| Crystal | Space group | Case | Method | Remark | Lowest optical phonon at the zone centre (negative if imaginary) [cm⁻¹] |
|---|---|---|---|---|---|
| ordered GaP0.4As0.6 | Imm2 | - | DFT-PBEsol | - | 64.77 |
| TiNiGe2 | Pmn2_1 | - | DFT-PBEsol | - | 42.98 |
| Ta2MoCo | Fm-3m | - | PET-OMat-S (machine-learned potential) | - | 144.8 |
| Ca2SbCl | P3m1 | - | PET-OMAD-S (machine-learned potential) | - | 74.14 |
| Ga4PAs2Sb | Cm | - | PET-OMat-S (machine-learned potential) | - | 51.59 |
| Hf2Ta3C5 | Immm | - | DFT-PBEsol | - | 102.6 |
| LuLa | P-6m2 | - | DFT-PBEsol | - | 50.44 |
| Sn2SiGe3 | Cm | - | PET-OMat-S (machine-learned potential) | - | 60.80 |
| rhombohedral graphite (C) | - | 2D form, 3 layers | rev-vdW-DF2 | - | 21.29 |
| TiVGe2 | Imm2 | - | PET-MAD-S 1.6 (machine-learned potential) | doubtful: it relaxed to a cell whose proportions differ from the given one's by over 8% | 49.67 |
| InGaAl3As5 | Imm2 | - | DFT-PBEsol | - | 50.81 |
| ordered Hf0.5Zr0.5Si | Pmn2_1 | - | PET-OMAD-S (machine-learned potential) | - | 112.3 |
| Pd2SnGe | Pmn21 | - | SevenNet-0 (machine-learned potential) | - | 54.68 |
| ordered RuGe0.5Si0.5 | P2_1 | - | DFT-PBEsol | - | 135.6 |
| CsKSnCl6 | F-43m | - | MACE-MPA-0 (machine-learned potential) | - | -27.82 |
| LiNbS3 | R3c | - | SevenNet-l3i5 (machine-learned potential) | - | 54.35 |
| Li2AuP | P63/mmc | - | DFT-PBE | - | 30.85 |
| Pt2CuAl6 | P-3m1 | - | PET-MAD-S 1.6 (machine-learned potential) | - | 68.59 |
| ordered AlP0.2As0.8 | R3m | - | PET-OMat-S (machine-learned potential) | - | 53.01 |
| PbSn2SSe2 | P-3m1 | - | PET-OMat-S (machine-learned potential) | - | -31.43 |
| L12 Ni3Pd | Pm-3m | - | DFT-PBE | - | 159.0 |
| Ta2NbGe6 | C222 | - | DFT-PBE | - | 79.36 |
| ordered SnS0.5Se1.5 | P2_1/m | - | PET-OMat-S+D3(BJ) (machine-learned potential) | - | 41.35 |
| TiTaCoAl3 | Amm2 | - | MACE-MPA-0 (machine-learned potential) | - | 102.7 |